First-principles data

* MoSi2-type Cr2Al, +2% uniaxial deformation along [110], cell otherwise fixed: SCAN DOS near EF (about ±0.2 eV) 0.777 states/eV per atom, average vF 3.017 10⁵ m/s
* PdAl2 (Fm-3m): EAM (force field) cell volume per atom 18 Å³/atom
* Mg3Na2P2S (P4/mmm), lattice fixed to that of Mg3Ag2P2S: r²SCAN DOS near EF (about ±0.2 eV) 0.192 states/eV per atom
* cubic perovskite SrMnO3: DFT-LDA (remark: not the ground state) net spin moment 0.6 μB per atom
* HfMoCo4 (F-43m): GGA-PBEsol DOS near EF (about ±0.2 eV) 1.590 states/eV per atom
* cubic perovskite SrFeO3: r²SCAN cell volume per atom 11 Å³/atom
* Cs2AgAlBr6 (Fm-3m): PET-OMat-S (machine-learned potential) B0 22 GPa
* rock-salt CsCl (Fm-3m), at 4 GPa: r²SCAN length of lattice vector a 6.606 Å, D_calc 3.879 g/cm3, average nearest-neighbour interatomic distance 3.303 Å, shortest Cl–neighbor distance in the first coordination shell 3.303 Å, maximum distance from Cl to its first-shell neighbors 3.303 Å, volumetric change -16.04 % [experiment: CsCl (halite type, Fm-3m) at ambient pressure: a = 7.02 Å (high-temperature phase), density 3.23 g/cm³ (high-temperature phase)]
* SnSiO4 (C2), -1% uniaxial strain along [100]: PET-OMat-S (machine-learned potential) cell volume per atom 19 Å³/atom
* NbMoN2 (P-6): rSCAN (remark: doubtful: it includes the strain energy of another functional's geometry) formation energy -0.9 eV atom⁻¹
* WO3 (P21/c): GGA-PBEsol length of lattice vector a 5.342 Å, cell length b 5.293 Å, unit cell dimension c 7.708 Å, D_calc 7.067 g/cm3, average nearest-neighbour interatomic distance 1.790 Å, angle between the a and c axes of the conventional cell 90.42 deg [experiment: WO3 (α): density 7.29 g/cm³ (theoretical (X-ray) density)]
* InGa2Al2As5 (Cm): r²SCAN length of lattice vector a 13.48 Å, cell length b 4.069 Å, unit cell dimension c 9.976 Å, D_calc 4.758 g/cm3, average nearest-neighbour interatomic distance 2.470 Å, angle between the a and c axes of the conventional cell 119.4 deg
* InSnO3Br (Pmmm), +2.4% equibiaxial strain in (001): MACE-MPA-0 (machine-learned potential) strain energy 13.20 meV per atom, mean in-plane stress σ∥ (positive = tensile) 4.986 GPa
* WTiS3Te (P3m1): MACE-MPA-0 (machine-learned potential) (remark: doubtful: it includes the strain energy of another functional's geometry) formation energy -0.7 eV atom⁻¹
* Pb3V2O7 (I4/mmm): GGA-PBEsol (remark: without LO-TO splitting) highest phonon wavenumber at q = 0 (without LO–TO splitting) 534 cm^-1
* FePtNi2 (Pmmm), +1.6% biaxial strain parallel to (001), zero out-of-plane strain: GGA-PBEsol average nearest-neighbour interatomic distance 2.519 Å, shortest Ni–neighbor distance in the first coordination shell 2.463 Å, maximum distance from Ni to its first-shell neighbors 2.755 Å